DFT results

P42/nmc tetragonal ZrO2, Zn on 3.12% of cation sites, compensating O vacancies on 1.56% of O sites, in-plane lattice fixed to the polar phase's (001) plane at 0% biaxial strain, most stable orientation of this phase, one Zr31ZnO63 special quasirandom structure by r²SCAN (remark: the same calculation in r2SCAN+rVV10 missed its lab check) -> energy relative to the polar Pca21 film 21.0 meV per formula unit
polar orthorhombic (Pca21) HfO2 with Gd on 6.25% of the cation sites and compensating vacancies on 1.56% of the O sites, clamped to the polar phase's (111) plane at 0% biaxial strain, in its own lowest orientation, one quasi-random Hf30Gd2O63 cell by r²SCAN+rVV10 (remark: not checked against measurements) -> energy relative to the polar Pca21 film 0.0 meV per formula unit
vacancy-compensated Be-doped HfO2 (monoclinic, P21/c) with 3.12% Be on cation sites and 1.56% vacancies on O sites, in-plane lattice fixed to the polar phase's (001) plane at 0% biaxial strain, most stable orientation of this phase, one Hf31BeO63 special quasirandom structure by r²SCAN+rVV10 (remark: not checked against measurements) -> energy relative to the polar Pca21 film -44.8 meV per formula unit
polar orthorhombic (Pca21) HfO2 with Ce on 12.5% of the cation sites, clamped to the polar phase's (001) plane at -2% biaxial strain, in its own lowest orientation, one quasi-random Hf28Ce4O64 cell by HSE06 on r²SCAN+rVV10 geometries (remark: not checked against measurements) -> energy relative to the polar Pca21 film -31.6 meV per formula unit
Pca2₁ ZrO2 with an uncompensated oxygen-vacancy concentration of 1.56% of the O sublattice, constrained to polar-phase (111) (ε_biaxial = +2%), own most stable orientation, Zr32O63 per cell by HSE06 on r²SCAN+rVV10 geometries (remark: not checked against measurements) -> energy relative to the polar Pca21 film 0.0 meV per formula unit
antipolar orthorhombic Pbca HfO2 with cation fractions of 6.25% lanthanum and 6.25% tantalum, in-plane lattice fixed to the polar phase's (001) plane at -2% biaxial strain, most stable orientation of this phase, one Hf28La2Ta2O64 special quasirandom structure by r²SCAN+rVV10 (remark: not checked against measurements) -> energy relative to the polar Pca21 film -48.4 meV per formula unit
monoclinic (P21/c) HfO2 with Y on 6.25% of the cation sites and Ta on 6.25% of the cation sites, clamped to the polar phase's (001) plane at -2% biaxial strain, in its own lowest orientation, one quasi-random Hf28Y2Ta2O64 cell by r²SCAN+rVV10 (remark: not checked against measurements) -> energy relative to the polar Pca21 film -28.2 meV per formula unit
orthorhombic antipolar HfO2 (space group No. 61, Pbca) containing scandium on 6.25% of its cation sites and charge-balancing oxygen vacancies on 1.56% of its O sites, in-plane lattice fixed to the polar phase's (111) plane at 0% biaxial strain, most stable orientation of this phase, one Hf30Sc2O63 special quasirandom structure by LDA (remark: not checked against measurements) -> energy relative to the polar Pca21 film -13.9 meV per formula unit
polar Pca2₁ HfO2 containing Lu on 6.25% of cation sites together with compensating O-site vacancies on 1.56% of O sites, in-plane lattice fixed to the polar phase's (001) plane at 0% biaxial strain, most stable orientation of this phase, one Hf30Lu2O63 special quasirandom structure by r²SCAN (remark: not checked against measurements) -> energy relative to the polar Pca21 film 0.0 meV per formula unit
Y:HfO2 in the non-polar Pbcn phase, with Y on 6.25% of cation sites and compensating V_O on 1.56% of O sites, in-plane lattice fixed to the polar phase's (111) plane at +3% biaxial strain, most stable orientation of this phase, one Hf30Y2O63 special quasirandom structure by HSE06 on r²SCAN+rVV10 geometries (remark: not checked against measurements) -> energy relative to the polar Pca21 film 5.4 meV per formula unit
orthorhombic antipolar ZrO2 (space group No. 61, Pbca) containing magnesium on 6.25% of its cation sites and charge-balancing oxygen vacancies on 3.12% of its O sites, in-plane lattice fixed to the polar phase's (111) plane at 0% biaxial strain, most stable orientation of this phase, one Zr30Mg2O62 special quasirandom structure by r²SCAN+rVV10 (remark: not checked against measurements) -> energy relative to the polar Pca21 film -6.6 meV per formula unit
non-polar orthorhombic (Pbcn) HfO2, clamped to the polar phase's (101) plane at +3% biaxial strain, in its own lowest orientation by HSE06 on r²SCAN+rVV10 geometries (remark: not checked against measurements) -> energy relative to the polar Pca21 film -48.8 meV per formula unit
P42/nmc tetragonal ZrO2, Nd on 6.25% of cation sites, compensating O vacancies on 1.56% of O sites, in-plane lattice fixed to the polar phase's (111) plane at +2% biaxial strain, most stable orientation of this phase, one Zr30Nd2O63 special quasirandom structure by LDA (remark: the same calculation in r2SCAN+rVV10 missed its lab check; the tetragonal cell is distorted, and is tetragonal only on average) -> energy relative to the polar Pca21 film -21.6 meV per formula unit
polar Pca2₁ Hf0.5Zr0.5O2 containing Ba on 3.12% of cation sites together with compensating O-site vacancies on 1.56% of O sites, in-plane lattice fixed to the polar phase's (111) plane at +1% biaxial strain, most stable orientation of this phase, one Zr16Hf15BaO63 special quasirandom structure by r²SCAN (remark: not checked against measurements) -> energy relative to the polar Pca21 film 0.0 meV per formula unit
polar Pca2₁ Hf0.5Zr0.5O2 containing Ba on 6.25% of cation sites together with compensating O-site vacancies on 3.12% of O sites, in-plane lattice fixed to the polar phase's (111) plane at -2% biaxial strain, most stable orientation of this phase, one Hf15Zr15Ba2O62 special quasirandom structure by HSE06 on r²SCAN+rVV10 geometries (remark: not checked against measurements) -> energy relative to the polar Pca21 film 0.0 meV per formula unit
HfO2 in the tetragonal P42/nmc phase with 6.25% tin substitution on the cation sublattice, in-plane lattice fixed to the polar phase's (111) plane at -2% biaxial strain, most stable orientation of this phase, one Hf30Sn2O64 special quasirandom structure by LDA (remark: the same calculation in r2SCAN+rVV10 missed its lab check; the tetragonal cell is distorted, and is tetragonal only on average) -> energy relative to the polar Pca21 film 28.1 meV per formula unit
P42/nmc tetragonal Hf0.5Zr0.5O2, Y on 12.5% of cation sites, compensating O vacancies on 3.12% of O sites, in-plane lattice fixed to the polar phase's (001) plane at -2% biaxial strain, most stable orientation of this phase, one Hf14Zr14Y4O62 special quasirandom structure by HSE06 on r²SCAN+rVV10 geometries (remark: the same calculation in r2SCAN+rVV10 missed its lab check) -> energy relative to the polar Pca21 film -23.7 meV per formula unit
t-Hf0.5Zr0.5O2 (P42/nmc) with 3.12% N on the anion sites and 1.56% compensating O vacancies (per O site), in-plane lattice fixed to the polar phase's (111) plane at -2% biaxial strain, most stable orientation of this phase, one Hf16Zr16O61N2 special quasirandom structure by GGA-PBEsol (remark: the same calculation in r2SCAN+rVV10 missed its lab check) -> energy relative to the polar Pca21 film 6.4 meV per formula unit
Pbca-ZrO2 (antipolar orthorhombic polymorph), film constrained in plane to the (011) net of the polar phase, biaxially strained by +2%, in its own energetically favored orientation by HSE06 on r²SCAN+rVV10 geometries (remark: not checked against measurements) -> energy relative to the polar Pca21 film 9.5 meV per formula unit
vacancy-compensated Gd-doped HfO2 (monoclinic, P21/c) with 12.5% Gd on cation sites and 3.12% vacancies on O sites, in-plane lattice fixed to the polar phase's (001) plane at +2% biaxial strain, most stable orientation of this phase, one Hf28Gd4O62 special quasirandom structure by r²SCAN+rVV10 (remark: not checked against measurements) -> energy relative to the polar Pca21 film -46.0 meV per formula unit
antipolar orthorhombic Pbca HfO2 with cation fractions of 6.25% aluminum and 6.25% tantalum, in-plane lattice fixed to the polar phase's (001) plane at -2% biaxial strain, most stable orientation of this phase, one Hf28Al2Ta2O64 special quasirandom structure by GGA-PBEsol (remark: not checked against measurements) -> energy relative to the polar Pca21 film -17.3 meV per formula unit
monoclinic (P21/c) Hf0.5Zr0.5O2 with Ga on 12.5% of the cation sites and compensating vacancies on 3.12% of the O sites, clamped to the polar phase's (111) plane at 0% biaxial strain, in its own lowest orientation, one quasi-random Hf14Zr14Ga4O62 cell by HSE06 on r²SCAN+rVV10 geometries (remark: not checked against measurements; the monoclinic phase is strongly distorted) -> energy relative to the polar Pca21 film -0.2 meV per formula unit
tetragonal (P42/nmc) HfO2 with Ti on 12.5% of the cation sites, clamped to the polar phase's (001) plane at +2% biaxial strain, in its own lowest orientation, one quasi-random Hf28Ti4O64 cell by HSE06 on r²SCAN+rVV10 geometries (remark: the same calculation in r2SCAN+rVV10 missed its lab check; the tetragonal cell is distorted, and is tetragonal only on average) -> energy relative to the polar Pca21 film 5.6 meV per formula unit
vacancy-compensated Mg-doped HfO2 (monoclinic, P21/c) with 6.25% Mg on cation sites and 3.12% vacancies on O sites, in-plane lattice fixed to the polar phase's (001) plane at -2% biaxial strain, most stable orientation of this phase, one Hf30Mg2O62 special quasirandom structure by LDA (remark: not checked against measurements) -> energy relative to the polar Pca21 film -38.4 meV per formula unit